{"compound": "Hf3VN4", "space_group": "No. 221", "system": "constrained to the Hf3TiN4 lattice", "method": "DFT-PBE", "remark": "doubtful", "net spin moment [μ_B/atom]": 0.26}
{"compound": "cobalt aluminide", "space_group": "No. 166", "system": "(0001) in-plane biaxial strain of +1%", "method": "LAK", "net spin moment [μ_B/atom]": 0.75}
{"compound": "Mn6GaCuN2", "space_group": "No. 225", "method": "DFT (LDA)", "remark": "doubtful", "net spin moment [μ_B/atom]": 0.45}
{"compound": "thallium nickelate", "space_group": "No. 161", "method": "DFT (r2SCAN)", "net spin moment [μ_B/atom]": 0.20}